Pt$_4$InSn$_3$ (space group P6$_3$/mmc), hydrogen in an interstitial position
functional: r2SCAN
binding energy E$_b$ of one inserted H atom: -0.76 eV
ΔV on adding one H atom: 5.0 Å3
difference in total cell magnetic moment (with minus without one interstitial H atom): 0.00 μ_B